formula	symmetry	functional	remark	E_f [eV/atom]
Zr4NiCo	I422	HSE06	-	-0.15
Co2Cd2Ge	P-3m1	TPSS	doubtful: it includes the strain energy of another functional's geometry	0.07
Ba2Pt2Zn	R-3m	PBEsol	-	-0.58
LaAgSeTe	R-3m	r2SCAN	-	-1.39